Computed values

The reaction O-H* + Ru(acac)2(CO)2 → O-Ru(acac)(CO)2* + Hacac (Ru(acac)2(CO)2 = bis(acetylacetonato)dicarbonylruthenium) on a-Ta2O5 (4.7 OH/nm²) (1.27 nm² supercell, gas pressure 10 Pa) was studied in transition-state theory on rev-vdW-DF2//r2SCAN+rVV10 (remark: this method missed its lab check on sticking probabilities; crowded by its periodic images; one patch of a glass that a learned potential made; the saddle may be that of another motion; the slab has a lower form), where its log10 of the net rate per site in s⁻¹, ignoring competing reactions (150 °C) equals -3.7, its log10 of the net rate per site in s⁻¹, ignoring competing reactions (250 °C) equals -3.7, its log10 of the net rate per site in s⁻¹, ignoring competing reactions (350 °C) equals -3.7 and its log10 of the net rate per site in s⁻¹, ignoring competing reactions (450 °C) equals -3.7.
Ni(acac)2 adsorbed on Si-terminated NiSi2(111) (acac: acetylacetonate) was studied in rev-vdW-DF2 (remark: this method missed its lab check), where its adsorption energy (negative if bound) equals -1.79 eV and its formation energy (against Ni(s), CH4(g), H2O(g) and H2(g)) equals 9.36 eV.
the decomposition of surface-bound SiF2CH3 to surface-bound CH3 and SiF2 on silicon-terminated CoSi2(111) was studied in rev-vdW-DF2 (remark: not checked against measurements), where its reaction energy (each species adsorbed separately) equals 0.21 eV.
Within harmonic transition-state theory on optB88-vdW//rev-vdW-DF2, the bond-breaking step that turns adsorbed RhH(PF3)2 into adsorbed Rh(PF3)2 plus hydrogen adatom on Al/Rh-terminated RhAl(110) (remark: the same calculation in rev-vdW-DF2 missed its lab check on barriers) is found to have a log10 of the forward rate constant in s⁻¹ (200 °C) of 12.6, a log10 of the forward rate constant in s⁻¹ (300 °C) of 12.7, a log10 of the forward rate constant in s⁻¹ (400 °C) of 12.8 and a log10 of the backward rate constant in s⁻¹ (300 °C, per site at unit coverages) of 10.4.
Within rev-vdW-DF2//r2SCAN+rVV10, TaCl5 adsorbed on a full inhibitor layer of butanethiol (bound by BuSH → C4H9* + S* + ½ H2; 2.7 per nm²), less one molecule per cell, on bare W(110) (1.48 nm² cell) (remark: not checked against measurements) is found to have a molecular adsorption energy (negative if bound) of -3.08 eV.
gaseous VH3⁺ (quartet, rearranged, cation of: vanadium trihydride) was studied in ωB97X-D3(BJ), where its Hirshfeld charge on the V atom equals 0.91 e, its least positive Hirshfeld charge on one H atom equals -0.10 e, its most positive Hirshfeld charge on one H atom equals 0.11 e, its Hirshfeld spin population on the V atom equals 2.97, its lowest Hirshfeld spin population on one H atom equals -0.02 and its highest Hirshfeld spin population on one H atom equals 0.03.
The reaction O-H* + MoCl5 → O-MoCl4* + HCl at a full inhibitor layer of aniline (bound by aniline + OH* → C6H6N* + H2O; 4.2 per nm²), less one molecule per cell, on Cu2O(100) with 5.6 bridging OH per nm² (a model of copper's native oxide) (1.43 nm² cell) was studied in rev-vdW-DF2//r2SCAN+rVV10 (remark: not checked against measurements; an unconfirmed saddle; the adsorbed precursor is ionized, so this holds only at about one per cell), where its activation barrier (from the adsorbed state) equals 1.20 eV.
Within r²SCAN, a pair made of a substitutional P impurity at the Si site and a substitutional C impurity at the N site in β-silicon nitride (most favourable atomic arrangement for each defect charge) (remark: the supercell may bias an open shell's anisotropy; not checked against measurements) is found to have a slope of the formation energy with tensile biaxial strain in the (001) plane (charge +1, Fermi level at the valence band top) of -119 meV/%, a slope of the formation energy with tensile strain under uniaxial stress along [100] (charge +1, Fermi level at the valence band top, minimum over orientations) of -49 meV/% and a slope of the formation energy with tensile strain under uniaxial stress along [100] (charge +1, Fermi level at the valence band top, maximum over orientations) of -27 meV/%.
Within HSE06 on r2SCAN geometries, a Zn atom (bonded to 4 O; 3.46 Å from the defect) at an O vacancy (charge +2; the missing O was bonded to 1 In and 2 Ga; nearest metals Ga at 1.9 Å, Ga at 2.0 Å, In at 2.6 Å, In at 3.0 Å and Zn at 3.5 Å) in underdense amorphous InGaZnO4 of density 5.24 g/cm³ (remark: such values missed their lab check; a learned potential made the glass) is found to have a quadrupole coupling C_Q of ⁶⁷Zn of -44.4 MHz.
Within rev-vdW-DF2, dissociation of adsorbed CN into adsorbed C and N atoms on the Al/Sc-terminated Al3Sc(111) surface is found to have a C-N distance in the transition state (breaking bond) of 1.79 Å, a magnitude of the transition state's imaginary frequency (rigid slab) of 245 cm-1, a net Bader charge on the adsorbate in the transition state of -3.88 e and a zero-point correction to the forward barrier of -0.05 eV.
the gas-phase ion-pair formation e⁻ + SeS → Se⁺ + S⁻ + e⁻ was studied in CCSD(T)//ωB97X-D3(BJ) (remark: not checked against measurements), where its thermochemical threshold energy at 0 K equals 11.24 eV.
Within RPBE + transition-state theory with r2SCAN vibrations, the Si adatom on Si-terminated B20 RhSi(110) (ideal cut, lowest-energy termination) (remark: the same calculation in r2SCAN missed its lab check on pure metals' adatoms) is found to have a log10 of the defect's own diffusion coefficient in cm²/s at 300 °C (across [001]) of -8.8, a log10 of the surface mass-transport diffusivity δD in cm³/s at 100 °C (across [001], stoichiometric crystal) of -29.0, a log10 of the surface mass-transport diffusivity δD in cm³/s at 300 °C (across [001], stoichiometric crystal) of -22.1 and a log10 of the surface mass-transport diffusivity δD in cm³/s at 400 °C (across [001], stoichiometric crystal) of -20.1.
the gas-phase dissociation BHFCl⁻ → BHCl⁻ + F was studied in ωB97M-V//ωB97X-D3(BJ) (remark: not checked against measurements; the ion is at best metastable), where its dissociation energy at 0 K equals 6.21 eV.
dissociative electron attachment to gas-phase MoSCl3 yielding Cl⁻ and MoSCl2 was studied in PBE0-D3(BJ)//ωB97X-D3(BJ) (remark: not checked against measurements), where its thermochemical threshold energy at 0 K equals -0.13 eV.
the gas-phase dissociation As(NMe2) → As + NMe2 was studied in ωB97M-V//ωB97X-D3(BJ) (remark: not checked against measurements; a ground state's spin is unsure), where its bond dissociation energy at 0 K equals 2.20 eV.
gaseous iBu (name: isobutyl radical) was studied in r2SCAN-D4//ωB97X-D3(BJ) (remark: not checked against measurements), where its vertical ionization energy equals 8.40 eV, its adiabatic ionization energy (the cation is rearranged) equals 6.47 eV and its anion vertical detachment energy equals 0.31 eV.
F adatom on free-standing monolayer InSe was studied in rev-vdW-DF2 (remark: the same atoms are lower as another defect; not checked against measurements), where its binding energy of the free neutral atom to the sheet (positive if bound) equals 2.53 eV.
Within r2SCAN+rVV10 with PBEsol's Born charges and ε∞, rutile TiO2 with 2 Y_Ti and 1 V_O per 8-f.u. cell (lowest-energy configuration found, (110) film under -2% biaxial strain, space group P1, ideal rutile axes with a ≤ b, single domain, constant strain, 0 K) (remark: this method missed its lab check; a very soft mode makes the permittivity uncertain normal to the film; for one orientation of the dopants; the cell is polar, so this may be a frozen ferroelectric's response; undoped rutile TiO2 comes out much too soft) is found to have a lowest principal static permittivity of 14.5, a middle principal static permittivity of 37.5 and a highest principal static permittivity of 42.2.
The band of the Hf-O stretch of O bonded to Hf and Si (mixed with the O-Si stretch of SiH3 bonded to O; one mode per cell) at the reacting site after the step Hf-O-H* + SiH3(NiPr2) → Hf-O-SiH3* + HNiPr2 (earlier: HfCl4 binds at O-H and loses Cl as HCl, then H2O replaces the grafted group's Cl with OH, releasing HCl (three times)) on SiO2(101) (α-cristobalite, 4.9 single silanols/nm²) (1.6 nm² per periodic cell) was studied in rev-vdW-DF2 (remark: not checked against measurements; the product may have lower forms; less sure, as it couples to atoms that were held), where its infrared intensity (per cell, field normal to the surface) equals 44 km/mol.
Within RPBE, K at the fcc Au Σ9 (221)[1-10] symmetric tilt GB (area per solute atom of 0.77 nm²) (remark: the same calculation in r2SCAN missed its lab check) is found to have a segregation energy from a substitutional site in bulk Au (negative if bound) (most stable site) of -0.98 eV.
the (42-63) twin boundary in WC-type TaN was studied in r²SCAN (remark: not checked against measurements; a lower structure may exist), where its work of separation equals 3.74 J/m².
Hf(NEtMe)4 adsorbed on hydroxylated α-Al2O3(0001), with 15.3 bridging OH per nm² (molecular adsorbate, areal density 0.73 nm⁻²) was studied in r2SCAN+rVV10, where its shortest hydrogen bond (O-H···N, from the surface's H to the acceptor) equals 2.23 Å, its largest change in Hf-N bond length on adsorption equals 0.056 Å and its largest change in C-N bond length on adsorption equals 0.013 Å.
Within ωB97M-V//ωB97X-D3(BJ), gaseous CF3CHCHCF2 (remark: not checked against measurements) is found to have an adiabatic ionization energy of 8.21 eV.
An O atom (bonded to 2 Ga and 2 Zn at 1.94 to 2.05 Å) in amorphous In-Ga-Zn-O (In:Ga:Zn = 4:2:3) (quenched, defect-free, sample ID 1) was studied in r2SCAN with semicore states (remark: such values missed their lab check; a learned potential made the glass), where its quadrupole coupling C_Q of ¹⁷O equals -1.88 MHz.